{"formula": "MgZnSi2O6", "sg": "P2/m, monoclinic", "case": "superlattice period 2 + 2", "xc": "DFT-PBE", "average nearest-neighbor distance around Mg (CN = 6) [Å]": 2.257, "average nearest-neighbor distance around Zn (CN = 6) [Å]": 2.269}